formula  space group  method  mean bond length between the N site and its 4 nearest neighbours [Å]
monoclinic Al₅InGa₂N₂As₆  Pm  DFT-PBEsol  2.047
monoclinic In₃GaAlN₅ (indium gallium aluminum nitride)  Cm  DFT-PBE  2.090
monoclinic In₂GaAlN₄ (indium gallium aluminum nitride)  Cm  DFT-PBEsol  2.043
monoclinic In₂Al₃NAs₄  Cm  DFT-r2SCAN  2.171
monoclinic In₄GaAlN₆ (indium gallium aluminum nitride)  Cm  DFT-PBEsol  2.083